DFT results

* PtPdF₈ [Imm2, #44]: DFT-LDA (remark: doubtful: it relaxed to a cell whose proportions differ from the given one's by over 8%) volume per atom 11.7 Å^3/atom
* Nb₂TaLiO₈ [P1̄, #2]: r2SCAN meta-GGA ρ 6.059 g/cm^3, mean nearest-neighbour distance 1.900 Å, unit cell dimension a 5.030 Å, lattice parameter b 7.509 Å, c lattice constant 14.85 Å, average nearest-neighbor distance around Nb (CN = 5) 1.960 Å
* GdTe₂(1 0 0) surface [P4/nmm, #129], d_slab = 6.6 Å: HSE06 hybrid DFT work function Φ 4.39 eV
* NiPd₄Fe₄(1 0 0) surface [I4/mmm, #139], d_slab = 8.0 Å: DFT (PBEsol) magnetic moment 1.53 μB/atom
* Pt₂SnSe₆ [P3̄1m, #162]: DFT-LDA (remark: doubtful: it includes the strain energy of another functional's geometry) formation energy from the elements -0.38 eV per atom
* Ti₂FeO₅ [P1̄, #2], neutral Ti-site vacancy (V(Ti)), 32-site supercell: DFT (PBEsol) largest on-site spin moment 3.652 μB
* La₅CaS₈ [I4̄, #82], neutral interstitial S (Sᵢ), 28-atom cell, μ_i = μ_i(pure element): DFT (PBEsol) formation energy 0.88 eV
* Pd₄RhFe₄ [I4/mmm, #139], neutral Rh antisite on the Pd site (Rh(Pd)), 27-atom cell, μ_i = μ_i(pure element): r2SCAN meta-GGA formation energy 0.03 eV
* ZnSnSeTe [Cm, #8], neutral Se-site vacancy (V(Se)), 36-atom cell, μ_i = μ_i(pure element): r2SCAN+SOC (remark: doubtful: it includes the strain energy of another functional's geometry) formation energy 1.95 eV
* Y₂SiS [I4₁/amd, #141], neutral S-site vacancy (V(S)), 32-atom cell, μ_i = μ_i(pure element): PET-OMAD-S (machine-learned potential) formation energy 4.79 eV
* Ca3Hf2TaN6 [C2/m], Sn substituting for Hf, 1 in 6: PET-OMat-S (machine-learned potential) energy of substitution 5.49 eV
* MoW₂S₆ [Cm, #8], two-dimensional (2D) nanosheet, thickness of 2 layers: rev-vdW-DF2 (remark: doubtful) E_vac − E_CBM 4.25 eV
* PtTa [P4/nmm, #129], neutral Pt antisite on the Ta site (Pt(Ta)), 32-site supercell: HSE06 hybrid DFT N(E) within ~0.4 eV of E_F 0.452 states/eV per atom
* NbY₄N₅(1 1 0) surface [I4, #79], d_slab = 15.8 Å: r2SCAN meta-GGA mean nearest-neighbour distance 2.245 Å, film thickness t from the outermost nuclear positions 14.70 Å, min. internuclear distance 1.955 Å
* Pt3S3Te2Se [Cm]: rVV10 N(E) within ~0.4 eV of E_F 0.251 states/eV per atom, G_H 29.09 GPa, VRH Young's modulus 73.11 GPa, maximum zone-centre phonon frequency ω_max of the modelled cell 319.3 cm^-1, ΔE_mix vs. Cm PtSSe and Cm PtSTe -9.260 meV atom⁻¹, ν (Hill average) 0.257
* Ga₂Zn₃Mg [Immm, #71], In dopant on a Mg site (In(Mg)), 1 of 6 replaced: DFT (PBEsol) energy of substitution 0.90 eV
* Hg₂As₃Br(1 1 0) surface [C2/c, #15], d_slab = 12.1 Å: DFT-LDA (remark: doubtful: it includes the strain energy of another functional's geometry) surface formation energy 0.37 J/m^2
* W2Mo2Se5Te3 [Pm], neutral Mo-on-W antisite (next to 5 Se and 1 Te), 24-atom cell: r2SCAN+rVV10 computed largest eigenvalue gap in the neighborhood of the Fermi level 0.904 eV, computed gap between the highest occupied and lowest unoccupied levels 0.904 eV
* Sn₂HfS₃Se₃, two-dimensional (2D) nanosheet: r2SCAN meta-GGA unit cell dimension a 3.742 Å, lattice parameter b 19.54 Å, vertical height h between the lowest and highest atoms 3.113 Å
* Cs2TlCl5 [I4mm], neutral Tl vacancy, 32-atom cell: BEEF-vdW total magnetization of the cell 1.001 μB, largest on-site spin moment 0.270 μB
* CuNiScMg [F4̄3m, #216]: DFT (PBEsol) bulk modulus K 99 GPa
* InZnCaBa [F4̄3m, #216]: optB88-vdW N(E) within ~0.4 eV of E_F 0.750 states/eV per atom
* Nb₃TaTi₂(1 0 0) surface [P1̄, #2], d_slab = 10.4 Å: r2SCAN meta-GGA computed band gap E_g 0.00 eV
* Sn₂HfMg(101̄0) surface [R3̄m, #166], d_slab = 4.8 Å: HSE06 hybrid DFT work function Φ 4.17 eV
* SiTe [Cmc2₁, #36], two-dimensional (2D) nanosheet, thickness of 3 layers: HISS+SOC ionization energy 5.03 eV
* Zn₄CdSe₄Te(1 0 0) surface [I4̄m2, #119], d_slab = 8.2 Å: HSE06 hybrid DFT computed smallest direct gap 2.415 eV
* AgNCO [R3̄, #148], In dopant on an Ag site (In(Ag)), 1 of 6 replaced: HSE06 hybrid DFT unit cell dimension a 16.93 Å, c lattice constant 5.826 Å, average nearest-neighbor distance at the 2-coordinate dopant site 2.556 Å, relative change in volume per atom 11.92 %
* Al₃ZnBa [I4̄m2, #119]: MACE-MPA-0 (machine-learned potential) formation energy from the elements -0.22 eV per atom
* TiPdGe [P31m], Si substituting for Pd, 1 in 9: DFT (PBEsol) energy of substitution 1.45 eV
* Zn₄AgLa₅ [P4/mmm, #123]: PET-OMat-S (machine-learned potential) volume per atom 26.9 Å^3/atom
* Ir₂SrSi₂(1 0 0) surface [I4/mmm, #139], d_slab = 8.2 Å: BLYP (remark: doubtful: it includes the strain energy of another functional's geometry) surface formation energy 1.13 J/m^2
* SnAg₄La₅(1 0 1) surface [P4/mmm, #123], d_slab = 14.6 Å: vdW-DF3-opt1 work function Φ 3.49 eV